DFT results

Formula & System & Theory & Remark & Adsorption energy difference from the bare surface (positive if weaker) [eV] \\
\hline
I adsorbed on the Ru(0001) surface with 1.9 preadsorbed EtCp ligands per nm² & 1.59 nm² cell & RPBE//rev-vdW-DF2 & the same calculation in rev-vdW-DF2 missed its lab check on clean surfaces; the clean surface's cell may differ in width & 0.56 \\
HCHO/Mo(110) with 2.3 acac nm⁻² preadsorbed & 1.75 nm² cell, acac: acetylacetonate & RPBE//rev-vdW-DF2 & the same calculation in rev-vdW-DF2 missed its lab check on clean surfaces; the layer has a lower arrangement that the search missed; the clean surface's cell may differ in width & 0.80 \\